Computed values

compound; space group; case; method; remark; result; measured
silica (SiO2); P-1; (010) surface plane, O termination above Si, from the bulk band edges; r²SCAN; -; CBM depth below vacuum 3.26 eV; SiO2 (amorphous): electron affinity 0.9 eV (300 K, approximate)
hexagonal boron nitride; -; interstitial Li diffusion, +1 charge state; RPA+ on HSE06's orbitals; this method missed its lab check; energy barrier for diffusion within the (0 0 1) plane 0.45 eV; -
BaAu2S2; I4_1/amd; (101) surface plane, half a layer of Au termination above BaS, from the bulk band edges; r2SCAN+rVV10; -; VBM depth below vacuum 4.51 eV; -
Ca2CrTaO6; P21/c; (010) surface, ending in 2 O over Ca, from the bulk band edges; HSE06; -; CBM depth below vacuum 2.60 eV; -
orthorhombic iron disilicide; -; P at the Si position (P_Si), Wyckoff site 16g, x = 0.13, y = 0.23, z = 0.45; r2SCAN with HSE06 band edges; further charges may be stable; "transition level ε(+1/0) measured from the VBM 1.46 eV; transition level ε(+1/0) measured down from the CBM 0.14 eV"; -
K2MnV2O7; P-42_1m; (001) surface plane, 2 K termination above 2 O; r2SCAN+U; -; magnetization integrated within the sphere around each topmost Mn atom 4.00 μB; -
SrCuInS3; P2_1/m; N at the S position (N_S), 2e site (0.56, 0.25, 0.84); DD-RSH-CAM; -; "transition level ε(+1/0) measured from the VBM 0.26 eV; transition level ε(+1/0) measured down from the CBM 2.07 eV; transition level ε(0/−1) measured from the VBM 0.52 eV; transition level ε(0/−1) measured down from the CBM 1.81 eV"; -
Ca6GaN5; P63/mcm; Li on Ca's site, in the growth that favours it most; r2SCAN with HSE06 band edges; -; "E_f(q = 0, E_F = E_VBM) 1.84 eV; E_f(q = -1, E_F = E_VBM) 2.54 eV"; -
MgPt5P; P4/mmm; (100) surface plane, Pt3P termination above MgPt2; r²SCAN; -; WF 5.36 eV; -
Ni4Sn3Sb; Pmm2; (010) surface plane, half a layer of Ni termination above 2 Sn; r²SCAN; -; WF 3.97 eV; -
MgZn3Se4; I-42m; Li at the Zn position (Li_Zn), 4d site at (0, 0.5, 0.25); r2SCAN with HSE06 band edges; further charges may be stable; "transition level ε(0/−1) measured from the VBM 0.22 eV; transition level ε(0/−1) measured down from the CBM 2.45 eV"; -
Cu2Mn3O8; C2/m; (110) surface plane, O termination above O and Cu; r2SCAN+U; -; "magnetization integrated within the sphere around each topmost Cu atom 0.61 μB; magnetization integrated within the sphere around each topmost Mn atom 2.50 μB"; -
double perovskite Sr2MgUO6; -; vacancy on the O sublattice (V_O), 4e site (0.18, 0.21, 0.46); r2SCAN with HSE06 band edges; further charges may be stable; "transition level ε(+2/+1) measured from the VBM 2.42 eV; transition level ε(+2/+1) measured down from the CBM 1.62 eV"; -
bixbyite indium oxide; Ia-3; Mg-N pair (Mg_In–N_O); HSE06; -; "binding energy for Mg_In′ + N_O••• → (Mg_In–N_O)•• (positive means attraction) 2.28 eV; binding energy for Mg_In′ + N_O•• → (Mg_In–N_O)• (positive means attraction) 1.59 eV; binding energy for Mg_In′ + N_O× → (Mg_In–N_O)′ (positive means attraction) -0.12 eV"; -
AgZnInSe3; Cm; (010) surface plane, AgZnInSe3 termination above AgZnInSe3, from the bulk band edges; r2SCAN+rVV10; -; CBM depth below vacuum 4.91 eV; -
Ba4CaMg; P4/mmm; (001) surface plane, Ba termination above Ca; r²SCAN; -; WF 2.29 eV; -
LuBiO3; C2/c; O vacancy, site 8f at 0.15 0.04 0.83; r2SCAN with HSE06 band edges; further charges may be stable; "zero-phonon line energy E_ZPL for capture of a hole by the defect with charge 0 2.78 eV; Franck–Condon shift for hole capture at charge 0 0.98 eV; mean phonon energy of the q → q + 1 hole-capture transition with q = 0 35 meV; Huang–Rhys factor S (lower bound, hole capture, q = 0) 28.0; classical hole capture barrier from the configuration coordinate diagram (initial charge 0) 0.82 eV; emission peak energy for radiative hole capture in charge state 0 1.80 eV"; -
alpha-zinc diphosphide; P4_32_12; S at the P position (S_P), 8b (0.01 0.02 0.37), allowed μ_i giving the lowest defect E_form; r2SCAN with HSE06 band edges; -; E_form (E_F at midgap) 1.43 eV; -
Ni0.625Cr0.375O; Fm-3m; random solid solution; r2SCAN+U; The cell didn't keep the structure that is given, since it was strained by 10%, so its values are those of a distorted form; volume 10.0 Å3/atom; -
MgAl2TiO6; R3; Ti-on-Al antisite defect (Ti_Al), at (0, 0, 0.21), Wyckoff 3a; r2SCAN with HSE06 band edges; -; emission FWHM at 300 K for hole capture in charge state 0 0.58 eV; -
SnB5O7F3; Cmc2_1; (010) surface plane, 2 F termination above F, from the bulk band edges; r²SCAN; -; CBM depth below vacuum 2.56 eV; -
InGa7Sb8; F-43m; neutral vacancy on the Sb sublattice (V_Sb), 16e (0.87, 0.87, 0.87), Sb-rich environment; r2SCAN+rVV10; -; energy of formation 2.41 eV; -
strontium metasilicate (SrSiO3); Pm-3m; N at the O position (N_O); r2SCAN with HSE06 band edges; -; "number of unpaired spins in charge state +1 2; number of unpaired spins in charge state 0 1; number of unpaired spins in charge state -1 0.00"; -
CuHg2InS4; Pmn2_1; Co at the Cu position (Co_Cu), at the chemical potential limit most favorable to the defect; r2SCAN with HSE06 band edges; further charges may be stable; E_form (E_F at midgap) -0.01 eV; -